Calculated properties

An ordered monolayer of the thiol C10H5F17S (R-SH → RS* + ½ H2, R = 1H,1H,2H,2H-perfluorodecyl) on pristine Ru(0001) (areal density 3.17 nm⁻², 2-molecule supercell) was studied in r²SCAN+rVV10 on rev-vdW-DF2 geometries (remark: not checked against measurements), where its energy of reaction per attached molecule starting from the unfunctionalised substrate and the gas (negative if downhill) equals -3.17 eV and its work function of the bare surface equals 5.17 eV. An ordered monolayer of the phosphonic acid C6H7O3P (R-PO(OH)2 → RPO3H* + H*, R = phenyl, H* on a surface anion) on (-111) face of bare monoclinic ZrO2 (areal density 4.51 nm⁻², 2-molecule supercell) was studied in r²SCAN+rVV10 on rev-vdW-DF2 geometries (remark: not checked against measurements), where its energy of reaction per attached molecule starting from the unfunctionalised substrate and the gas (negative if downhill) equals -3.09 eV. An ordered monolayer of the thiol C4H10S (R-SH → RS* + ½ H2, R = butyl) on pristine Rh(111) (areal density 4.02 nm⁻², 1-molecule supercell) was studied in optB88-vdW on rev-vdW-DF2 geometries (remark: not checked against measurements), where its energy of reaction per attached molecule starting from the unfunctionalised substrate and the gas (negative if downhill) equals -2.32 eV. An ordered monolayer of the thiol C2H6S (R-SH → RS* + H*, R = ethyl, H* on a surface anion) on (001) face of bare monoclinic WO3 (areal density 1.84 nm⁻², 1-molecule supercell) was studied in optB88-vdW on rev-vdW-DF2 geometries (remark: not checked against measurements; protons moved, so the layer isn't quite the equation's product), where its energy of reaction per attached molecule starting from the unfunctionalised substrate and the gas (negative if downhill) equals -1.18 eV. Within optB88-vdW on rev-vdW-DF2 geometries, an ordered monolayer of the phosphonic acid C8H19O3P (R-PO(OH)2 → RPO3* + H2, R = octyl) on pristine Cu(100) (areal density 5.26 nm⁻², 2-molecule supercell) (remark: not checked against measurements) is found to have an energy of reaction per attached molecule starting from the unfunctionalised substrate and the gas (negative if downhill) of -1.34 eV. An ordered monolayer of the amine C10H6F17N (R-NH2 → RNH2*, R = 1H,1H,2H,2H-perfluorodecyl) on unfunctionalized Cu2O(111) (areal density 2.15 nm⁻², 2-molecule supercell) was studied in BEEF-vdW on rev-vdW-DF2 geometries (remark: not checked against measurements; a non-stoichiometric surface may be more stable; includes a rearrangement of the surface), where its energy of reaction per attached molecule starting from the unfunctionalised substrate and the gas (negative if downhill) equals -2.13 eV. Within r²SCAN+rVV10 on rev-vdW-DF2 geometries, an ordered monolayer of the phosphonic acid C12H27O3P (R-PO(OH)2 → RPO3H* + ½ H2, R = dodecyl) on pristine Mo(110) (areal density 3.58 nm⁻², 1-molecule supercell) (remark: not checked against measurements) is found to have an energy of reaction per attached molecule starting from the unfunctionalised substrate and the gas (negative if downhill) of -3.82 eV and a work function of the bare surface of 4.76 eV. An ordered monolayer of the alkyne C10H18 (Si-H* + R-C≡CH → Si-CH=CHR*, R = octyl) on H/Si(111) (1 ML, on-top sites) (areal density 5.21 nm⁻², 2-molecule supercell) was studied in BEEF-vdW on rev-vdW-DF2 geometries (remark: not checked against measurements), where its energy of reaction per attached molecule starting from the unfunctionalised substrate and the gas (negative if downhill) equals -1.53 eV. Within rev-vdW-DF2, an ordered monolayer of the thiol C8H18S (R-SH → RS* + ½ H2, R = octyl) on bare W(110) (3.54 molecules per nm², 1 per cell) (remark: not checked against measurements) is found to have an energy of reaction per attached molecule starting from the unfunctionalised substrate and the gas (negative if downhill) of -2.97 eV, a ΔE_rxn per unit area (vs uncoated surface + gas, negative if exothermic) of -10.5 eV/nm² and a work function of the bare surface of 5.11 eV. Within optB88-vdW on rev-vdW-DF2 geometries, an ordered monolayer of the phosphonic acid C2H7O3P (R-PO(OH)2 → RPO3H* + H*, R = ethyl, H* on a surface anion) on (-111) face of bare monoclinic HfO2 (areal density 2.29 nm⁻², 1-molecule supercell) (remark: not checked against measurements; protons moved, so the layer isn't quite the equation's product) is found to have an energy of reaction per attached molecule starting from the unfunctionalised substrate and the gas (negative if downhill) of -3.90 eV. An ordered monolayer of the thiol C12H26S (R-SH → RS* + H*, R = dodecyl, H* on a surface anion) on clean (101) facet of anatase-phase TiO2 (areal density 3.45 nm⁻², 2-molecule supercell) was studied in optB88-vdW on rev-vdW-DF2 geometries (remark: not checked against measurements; protons moved, so the layer isn't quite the equation's product), where its energy of reaction per attached molecule starting from the unfunctionalised substrate and the gas (negative if downhill) equals -2.16 eV. Within BEEF-vdW on rev-vdW-DF2 geometries, an ordered monolayer of the phosphonic acid C11H25O3P (R-PO(OH)2 → RPO3H* + ½ H2, R = undecyl) on unfunctionalized TiN(100) (areal density 4.48 nm⁻², 2-molecule supercell) (remark: not checked against measurements) is found to have an energy of reaction per attached molecule starting from the unfunctionalised substrate and the gas (negative if downhill) of -3.30 eV and a work function of the bare surface of 3.14 eV. An ordered monolayer of the phosphonic acid C2H7O3P (R-PO(OH)2 → RPO3H* + H*, R = ethyl, H* on a surface anion) on bare α-Al2O3(0001) (3.41 molecules per nm², 2 per cell) was studied in optB88-vdW on rev-vdW-DF2 geometries (remark: not checked against measurements; protons moved, so the layer isn't quite the equation's product; includes a rearrangement of the surface), where its energy of reaction per attached molecule starting from the unfunctionalised substrate and the gas (negative if downhill) equals -3.99 eV. Within r²SCAN+rVV10 on rev-vdW-DF2 geometries, an ordered monolayer of the silanetriol C11H24O3Si (O-H* + R-Si(OH)3 → O-Si(OH)2R* + H2O, R = undec-10-enyl) on α-cristobalite SiO2(101) with 4.9 single silanols per nm² (4.9 molecules per nm², 2 per cell) (remark: not checked against measurements; the silanes aren't cross-linked) is found to have an energy of reaction per attached molecule starting from the unfunctionalised substrate and the gas (negative if downhill) of -1.49 eV. Within rev-vdW-DF2, an ordered monolayer of the phosphonic acid C4H11O3P (R-PO(OH)2 → RPO3H* + ½ H2, R = butyl) on pristine Ta(110) (areal density 3.72 nm⁻², 2-molecule supercell) (remark: not checked against measurements) is found to have an energy of reaction per attached molecule starting from the unfunctionalised substrate and the gas (negative if downhill) of -3.24 eV, a ΔE_rxn per unit area (vs uncoated surface + gas, negative if exothermic) of -12.1 eV/nm² and a work function of the bare surface of 4.98 eV. Within r²SCAN+rVV10 on rev-vdW-DF2 geometries, an ordered monolayer of the thiol C11H24OS (R-SH → RS* + ½ H2, R = 11-hydroxyundecyl) on pristine Co(0001) (areal density 4.76 nm⁻², 1-molecule supercell) (remark: not checked against measurements) is found to have an energy of reaction per attached molecule starting from the unfunctionalised substrate and the gas (negative if downhill) of -2.64 eV and a work function of the bare surface of 5.12 eV. An ordered monolayer of the carboxylic acid C9H18O2 (R-COOH → RCOO* + ½ H2, R = octyl) on pristine Ag(111) (areal density 4.63 nm⁻², 1-molecule supercell) was studied in optB88-vdW on rev-vdW-DF2 geometries (remark: not checked against measurements), where its energy of reaction per attached molecule starting from the unfunctionalised substrate and the gas (negative if downhill) equals -1.21 eV. An ordered monolayer of the silanetriol C8H20O3Si (O-H* + R-Si(OH)3 → O-Si(OH)2R* + H2O, R = octyl) on β-Si3N4(0001) surface with 6.0 OH/nm² and 6.0 NH/nm² (areal density 2 nm⁻², 1-molecule supercell) was studied in r²SCAN+rVV10 on rev-vdW-DF2 geometries (remark: not checked against measurements; the silanes aren't cross-linked), where its energy of reaction per attached molecule starting from the unfunctionalised substrate and the gas (negative if downhill) equals -1.22 eV.